crystal  symmetry  case  method  remark  result
TaC  No. 225  Sb diffusion by exchange with a vacancy, substituting for C, as a complex with a vacant C site  RPBE on r²SCAN geometries  the same calculation in r2SCAN missed its lab check; may not be converged with the cell's size  activation energy of diffusion at a fixed vacancy concentration 3.23 eV
F at the Σ3 (112)[1-10] symmetric tilt grain boundary (coherent twin) in bcc W  -  substituting for W, 1.36 solute atoms per nm²  r²SCAN  -  minimum F-W internuclear distance 2.12 Å; Bader charge of the F solute -0.79 e; expansion normal to the boundary relative to the clean boundary -0.03 Å